First-principles data

| Crystal | System | Functional | Remark | Result |
|---|---|---|---|---|
| α-cristobalite SiO2(101) with 4.9 single silanols per nm² | reaction O-H* + GeCl4 + NMe3 → O-GeCl3* + NMe3·HCl (first ligand exchange), 1.63 nm² cell | r2SCAN+rVV10 | - | reaction-induced change in the cell's outward surface dipole, with any gaseous byproduct removed, relative to the surface before the step 0.15 e Å |
| (100)-oriented Si0.5Ge0.5 with a 2×1 surface whose dimer atoms each carry one H | etch step (*Ge)(*Si)(*SiH)GeH + HF(g) → (*Ge)(*SiH)GeHF + *SiH (HF breaking the Ge-Si back bond), initial Ge coordination: H 1.54, Si 2.40, Si 2.46, Ge 2.44 Å, 2.40 Å bond broken, cell area 1.22 nm² | r2SCAN+rVV10 | one random arrangement of the alloy | transition-state shift in the cell's outward dipole moment, referenced to the surface before the step -0.11 e Å; charge q on the reacting Si at the TS geometry by Hirshfeld partitioning -0.04 e; charge q on the reacting Ge at the TS geometry by Hirshfeld partitioning 0.19 e; charge q on the reacting F at the TS geometry by Hirshfeld partitioning -0.15 e; charge q on the reacting H at the TS geometry by Hirshfeld partitioning 0.04 e; outward dipole moment of the cell with the products adsorbed, relative to the unreacted surface -0.18 e Å |
| Ge(111) with a monolayer of H (one on each outermost Ge atom) | etch step (*Ge)Ge(OH)3 + H2O(g) → *GeH + Ge(OH)4(g) (H2O breaking the last Ge-Ge back bond; once the site has reacted with 2 H2O), 1.25 nm² supercell | r2SCAN+rVV10 | may include the relief of strain in an etched pit | dipole moment change Δμ_z per cell (z pointing out of the surface, after minus before the step, any volatile product removed) 0.00 e Å |
| amorphous Si3N4 functionalized with NH2 (4.3/nm²) and NH (4.3/nm²) | etch step (*N)2(*NH)Si(OH) + H2O(g) → (*N)2Si(OH)2···*NH2 (H2O adding across the Si-N back bond (to *NH)), Si centre, starting bond lengths Si–O 1.64 Å, Si–N 1.71, 1.79 and 1.86 Å, surface area per cell 1.16 nm² | r2SCAN+rVV10 | one patch of a glass that a learned potential made; one site of one small amorphous model; other bonds change too; the surface is metastable, as it has a lower form | transition-state shift in the cell's outward dipole moment, referenced to the surface before the step -0.05 e Å; charge q on the reacting Si at the TS geometry by Hirshfeld partitioning 0.54 e; charge q on the reacting N at the TS geometry by Hirshfeld partitioning -0.25 e; charge q on the reacting O at the TS geometry by Hirshfeld partitioning -0.27 e; charge q on the reacting H at the TS geometry by Hirshfeld partitioning 0.10 e |
| H-terminated Si(100)-(2×1) with one H per dimer atom | reaction Si-H* + Ge(NMe2)4 → Si-Ge(NMe2)3* + HNMe2 (ligand exchange on a hydrogen-ended surface), 1.18 nm² surface cell | r2SCAN+rVV10 | - | reaction-induced change in the cell's outward surface dipole, with any gaseous byproduct removed, relative to the surface before the step 0.19 e Å |